{"compound": "Ba2MnFeO6", "space_group": "P4/mmm", "system": "+3% biaxial strain in the (001) plane, other dimensions held", "method": "r2SCAN", "electronic density of states near the Fermi level (within about 0.2 eV) [states/eV per atom]": 0.157, "spin polarization near the Fermi level [%]": 43.61, "largest on-site spin moment [μ_B]": 3.166}
{"compound": "MoWTaTi", "space_group": "Cmm2", "system": "under biaxial strain of +1.6% in the (010) plane", "method": "revTPSS", "electronic density of states near the Fermi level (within about 0.2 eV) [states/eV per atom]": 1.054}
{"compound": "SnNbBa2O6", "space_group": "P4/mmm", "method": "PBE", "remark": "doubtful: the k-mesh, or the interpolation on it, may be too coarse", "electronic density of states near the Fermi level (within about 0.2 eV) [states/eV per atom]": 0.249}
{"compound": "Hf3P2S3", "space_group": "P-62m", "system": "under biaxial strain of -0.5% in the (0001) plane", "method": "PBE", "electronic density of states near the Fermi level (within about 0.2 eV) [states/eV per atom]": 0.153, "energy difference ΔE with respect to the unstrained lattice [meV atom⁻¹]": 1.190, "mean biaxial stress (tension positive) [GPa]": -1.662}
{"compound": "SnAgLi2", "space_group": "F-43m", "method": "PBEsol", "electronic density of states near the Fermi level (within about 0.2 eV) [states/eV per atom]": 0.273, "Fermi velocity averaged over the Fermi surface [10⁵ m/s]": 9.901}
{"compound": "La2VCrO6", "space_group": "P4/mmm", "method": "PBE", "electronic density of states near the Fermi level (within about 0.2 eV) [states/eV per atom]": 0.341, "spin polarization near the Fermi level [%]": 53.81, "largest on-site spin moment [μ_B]": 2.623}
{"compound": "Sn2SSe2Te", "space_group": "P3m1", "system": "at 8 GPa", "method": "LDA", "electronic density of states near the Fermi level (within about 0.2 eV) [states/eV per atom]": 0.534}
{"compound": "gamma-TiAl", "space_group": "P4/mmm", "method": "LDA", "electronic density of states near the Fermi level (within about 0.2 eV) [states/eV per atom]": 0.899, "Fermi velocity averaged over the Fermi surface [10⁵ m/s]": 3.735, "ΔE relative to P-6m2 [meV atom⁻¹]": -169.9}
{"compound": "InAuSb2", "space_group": "P3m1", "system": "on the lattice of InGaSb2", "method": "PBEsol", "electronic density of states near the Fermi level (within about 0.2 eV) [states/eV per atom]": 0.813}
{"compound": "Pd2LaSi2", "space_group": "I4/mmm", "system": "under biaxial strain of +0.75% in the (001) plane", "method": "PBE", "electronic density of states near the Fermi level (within about 0.2 eV) [states/eV per atom]": 0.502, "energy difference ΔE with respect to the unstrained lattice [meV atom⁻¹]": 0.923, "mean biaxial stress (tension positive) [GPa]": 1.152}
{"compound": "L12 Rh3Ta", "method": "PBEsol", "electronic density of states near the Fermi level (within about 0.2 eV) [states/eV per atom]": 0.522, "Fermi velocity averaged over the Fermi surface [10⁵ m/s]": 5.349}
{"compound": "Al3Cu2Rh", "space_group": "Fmm2", "system": "P = 10 GPa", "method": "RPBE", "electronic density of states near the Fermi level (within about 0.2 eV) [states/eV per atom]": 0.267}
{"compound": "BiAgGe2P4", "space_group": "I-4", "system": "+2% biaxial strain in (001), no Poisson relaxation", "method": "PBE", "electronic density of states near the Fermi level (within about 0.2 eV) [states/eV per atom]": 0.140, "energy difference ΔE with respect to the unstrained lattice [meV atom⁻¹]": 7.819, "mean biaxial stress (tension positive) [GPa]": 2.594}
{"compound": "hafnium indium carbide MAX phase", "method": "r2SCAN", "electronic density of states near the Fermi level (within about 0.2 eV) [states/eV per atom]": 0.230}
{"compound": "SnZrSe4", "system": "ultrathin sheet", "method": "PBE", "electronic density of states near the Fermi level (within about 0.2 eV) [states/eV per atom]": 0.204, "average in-plane Young's modulus of the sheet [N/m]": 44.77}
{"compound": "WSnS2Se2", "space_group": "P2/m", "method": "LDA (VWN)", "electronic density of states near the Fermi level (within about 0.2 eV) [states/eV per atom]": 0.411}
{"compound": "AuInSeTe", "space_group": "R3m", "system": "+2.4% uniaxial strain along [0001]", "method": "r2SCAN", "electronic density of states near the Fermi level (within about 0.2 eV) [states/eV per atom]": 0.176, "Fermi velocity averaged over the Fermi surface [10⁵ m/s]": 4.418}
{"compound": "V2S3Se", "space_group": "P3m1", "system": "on the lattice of Hf2S3Se", "method": "PBEsol", "remark": "doubtful", "electronic density of states near the Fermi level (within about 0.2 eV) [states/eV per atom]": 0.542, "spin polarization near the Fermi level [%]": 0.24}
{"compound": "CrCuKN2", "space_group": "P-4m2", "method": "PBEsol", "remark": "doubtful", "electronic density of states near the Fermi level (within about 0.2 eV) [states/eV per atom]": 0.324, "spin polarization near the Fermi level [%]": 99.23}
{"compound": "RuTlK2F6", "space_group": "Fm-3m", "method": "PBE", "electronic density of states near the Fermi level (within about 0.2 eV) [states/eV per atom]": 0.758, "spin polarization near the Fermi level [%]": -100, "largest on-site spin moment [μ_B]": 0.838}
{"compound": "NbTi3Si2Ge2", "space_group": "Pmmm", "system": "at 7.5 GPa", "method": "PBEsol", "electronic density of states near the Fermi level (within about 0.2 eV) [states/eV per atom]": 0.584}
{"compound": "NbS2", "space_group": "R3m", "system": "at 8 GPa", "method": "SCAN", "electronic density of states near the Fermi level (within about 0.2 eV) [states/eV per atom]": 0.765, "Fermi velocity averaged over the Fermi surface [10⁵ m/s]": 2.885}
{"compound": "WC-type tantalum carbide", "method": "r2SCAN+rVV10", "electronic density of states near the Fermi level (within about 0.2 eV) [states/eV per atom]": 0.803, "Fermi velocity averaged over the Fermi surface [10⁵ m/s]": 3.767}
{"compound": "Heusler TiRu2Al", "space_group": "Fm-3m", "method": "PBEsol", "electronic density of states near the Fermi level (within about 0.2 eV) [states/eV per atom]": 0.878, "Fermi velocity averaged over the Fermi surface [10⁵ m/s]": 3.383, "Voigt–Reuss–Hill shear modulus [GPa]": 100.5, "VRH-averaged elastic modulus E [GPa]": 263.0, "C11 [GPa]": 359.6, "C12 [GPa]": 163.0}